Simulation summary

compound; symmetry; case; method; work function [eV]
YVB4; Pbam; (110) surface; r²SCAN; 3.65